Calculated properties

CH3C(CH2)NC(CH3)NCCH3* -> CH3CNC(CH3)NC(CH2)CH2* + H* on δ-Ni2Si(100) with Ni termination, in the b < a < c setting | r2SCAN+rVV10//rev-vdW-DF2 (remark: the same calculation in rev-vdW-DF2 missed its lab check) | activation energy from the adsorbed reactant 0.93 eV